DFT results

At the LDA level, Au$_{2}$O$_{3}$ (space group #43) shows a formation energy of -0.33 eV per atom. Measurements on it find a formation enthalpy of -12.98 kJ/mol (298 K). According to SCAN, AgLuF$_{4}$ (space group #123) (remark: doubtful: it includes the strain energy of another functional's geometry) has a formation energy of -3.22 eV per atom. At the RPA@r2SCAN level, Ga$_{2}$Al$_{2}$P$_{3}$As (space group #156) shows a formation energy of -0.62 eV per atom. At the r²SCAN level, AlGa$_{6}$Sb$_{7}$ (space group #160) shows a formation energy of -0.24 eV per atom. At the GGA-PBEsol level, Zn$_{2}$ZrAl (space group #38) shows a formation energy of -0.19 eV per atom. According to PET-OMAD-S (machine-learned potential), AlPd$_{3}$ (space group #139) has a formation energy of -0.64 eV per atom. According to r2SCAN+D3(BJ), Au2AsPO8 (space group C2) has a formation energy of -1.12 eV per atom. At the MACE-MPA-0 (machine-learned potential) level, chalcopyrite GaAgS$_{2}$ shows a formation energy of -0.53 eV per atom. Experimentally, it has a formation enthalpy of -302.8 kJ/mol (298 K, EMF). According to LDA+SOC, Tl$_{2}$Al$_{2}$SSe$_{3}$ (space group #156) (remark: doubtful: it includes the strain energy of another functional's geometry) has a formation energy of -0.69 eV per atom. At the GGA-PBEsol level, AgZn$_{3}$Pt$_{4}$La$_{2}$ (space group #21) shows a formation energy of -0.70 eV per atom. At the PET-MAD-S 1.6 (machine-learned potential) level, ZnCuTeF (space group P4/nmm) shows a formation energy of -0.86 eV per atom. At the vdW-DF2 level, Co$_{6}$ZrHfSc$_{4}$ (space group #139) (remark: doubtful: it includes the strain energy of another functional's geometry) shows a formation energy of -0.47 eV per atom.